| formula | symmetry | case | method | remark | result | experiment |
|---|---|---|---|---|---|---|
| CaLuSeS | P4mm | - | HISS | - | atomic volume 22.2 A^3/atom | - |
| tetragonal CaTiO3 perovskite | - | shear strain of +0.75% between the [100] and [001] directions | r2SCAN0 | - | theoretical direct gap Eg,dir 4.928 eV | unstrained CaTiO3 (orthorhombic perovskite, Pnma): smallest direct gap 3.5 eV (Gamma-Gamma, approximate) |
| Cd2Hg6S5Se3 | P3m1 | - | r2SCAN meta-GGA | - | density ρ 6.946 g cm⁻³; mean nearest-neighbour distance 2.589 Å; lattice constant a 4.258 Å; c-axis length 27.79 Å; average of the 4 shortest interatomic distances from the Cd site 2.591 Å | - |
| strontium copper antimonide (SrCu4Sb4) | I4/m | - | PET-OMAD-S (machine-learned potential) | - | E_f -0.08 eV per atom | - |
| Co4Pt5In intermetallic | P4/mmm | - | r2SCAN meta-GGA | - | density of states within about 0.2 eV of the Fermi energy 0.742 states/eV per atom; spin polarisation near the Fermi level -61.28 %; highest spin magnetic moment among all atomic sites 2.199 Bohr magnetons; μ_orb of the most magnetic element 0.118 Bohr magnetons | - |
| sodium indium gallium sulfide (Na2InGaS4) | Amm2 | - | WC | doubtful: it includes the strain energy of another functional's geometry | E_f -0.87 eV per atom | - |
| CuAg5As2S8 | C2 | under 1 GPa pressure | SevenNet-0 (machine-learned potential) | - | atomic volume 22.0 A^3/atom | - |
| InSnPS6 | R3 | - | r2SCAN meta-GGA | - | harmonic average of the effective mass of holes over crystal directions 0.692 m₀ | - |
| MgCdSeTe | R3m | - | PET-MAD-S 1.6 (machine-learned potential) | - | atomic volume 30.8 A^3/atom | - |
| silver tin chloride (Ag2SnCl6) | R-3 | - | DFT-LDA | doubtful: it includes the strain energy of another functional's geometry | E_f -0.87 eV per atom | - |
| KCdInCl6 | P312 | - | HSE06 hybrid DFT | - | theoretical direct gap Eg,dir 5.097 eV | - |
| Sr2Rh4NiBi3 | P-4m2 | - | mBEEF | - | net magnetization 0.12 μB/atom | - |
| In2Al4PSb5 | P3m1 | - | r2SCAN+D4 | - | E_f -0.20 eV per atom | - |
| La4RhZn3 intermetallic | Pmm2 | - | DFT (PBEsol) | - | density of states within about 0.2 eV of the Fermi energy 0.951 states/eV per atom | - |
| Ta3Nb2Rh intermetallic | P4/mmm | - | rSCAN | - | density of states within about 0.2 eV of the Fermi energy 0.805 states/eV per atom | - |
| WCo4Al3 | I4/mmm | - | PET-OMat-S (machine-learned potential) | - | elastic constant C44 120.6 GPa; isotropic Poisson ratio (VRH) 0.283; polycrystalline P-wave velocity 6.021 km/s; polycrystalline shear wave velocity 3.312 km/s; θD^el 476.3 K | - |
| Sr6ZnAl | Cmmm | - | r2SCAN meta-GGA | - | atomic volume 42.6 A^3/atom | - |
| TaCoCu4 intermetallic | F-43m | - | HSE06 hybrid DFT | without LO-TO splitting | ω_max(Γ) 406 cm⁻¹ | - |
| Cu3SbS4 | P-43m | - | revTPSS | - | density of states within about 0.2 eV of the Fermi energy 0.392 states/eV per atom | - |
| Cd4ZnS4Se | R3m | - | SevenNet-0 (machine-learned potential) | - | elastic constant C44 11.17 GPa; isotropic Poisson ratio (VRH) 0.378; polycrystalline P-wave velocity 3.902 km/s; polycrystalline shear wave velocity 1.728 km/s; θD^el 196.8 K | - |
| zirconium iridium platinum silicide (Zr2IrPt3Si4) | P-4m2 | - | HSE06 hybrid DFT | - | density of states within about 0.2 eV of the Fermi energy 0.126 states/eV per atom | - |
| Pb2TeSe | P4mm | - | DFT (PBEsol) | - | density ρ 8.731 g cm⁻³; mean nearest-neighbour distance 3.058 Å; lattice constant a 5.421 Å; c-axis length 4.019 Å; mean first-shell distance at the Pb site 3.381 Å | - |
| calcium lanthanum yttrium telluride (CaLaY2Te4) | P2/m | -0.8% [001] uniaxial strain | r2SCAN meta-GGA | - | lattice constant a 7.744 Å; lattice parameter b 4.437 Å; c-axis length 7.667 Å; density ρ 5.789 g cm⁻³; mean nearest-neighbour distance 3.108 Å; shortest Y–neighbor distance in the first coordination shell 3.071 Å | - |
| La2RhPt3Sn4 intermetallic | P-4m2 | under 6 GPa pressure | r2SCAN meta-GGA | - | density of states within about 0.2 eV of the Fermi energy 0.556 states/eV per atom | - |
| scandium zinc antimonide (Sc2ZnSb4) | P-4m2 | biaxial ε∥ = +1.6%, (001) plane | DFT (PBEsol) | doubtful | total energy per atom referenced to zero strain 3.555 meV/atom | - |
| hafnium vanadium molybdenum nitride (Hf2VMoN2) | Amm2 | - | PET-OMat-S (machine-learned potential) | - | E_f -0.96 eV per atom | - |
| ytterbium europium bismuth oxide (Yb2Eu2Bi2O) | I4/mmm | biaxial ε∥ = +1.5%, (001) plane | DFT (PBEsol) | - | atomic volume 26.2 A^3/atom | - |
| strontium bismuth tantalum oxide (Sr2BiTaO6) | Fm-3m | lattice fixed to that of Ba2BiTaO6 | HSE06 hybrid DFT | - | me* 0.56 m₀ | - |
| scandium aluminum silicide (ScAlSi2) | P-3m1 | - | PET-OMat-S (machine-learned potential) | - | elastic constant C44 42.60 GPa; isotropic Poisson ratio (VRH) 0.326; polycrystalline P-wave velocity 6.551 km/s; polycrystalline shear wave velocity 3.327 km/s; θD^el 424.0 K | - |
| MgHg3S2Se2 | Fmm2 | - | revPBE0 | - | theoretical direct gap Eg,dir 1.688 eV | - |
| TaNb6 intermetallic | I4/mmm | biaxial ε∥ = +2.4%, (001) plane | r2SCAN meta-GGA | - | atomic volume 18.4 A^3/atom | - |
| La2PdZnP2O2 | P-4m2 | - | MACE-MPA-0 (machine-learned potential) | without LO-TO splitting | ω_max(Γ) 425 cm⁻¹ | - |